Computed values

DFT (r2SCAN) run on BaPd4SnP2 [P4/mmm], neutral Pd vacancy, 32-atom cell finished: density of states within about 0.4 eV of the Fermi level = 0.524 states/eV per atom
PET-OMat-S (machine-learned potential) run on Ni3Ta2 [P4/nmm, #129] finished: volume = 13.7 Å³ per atom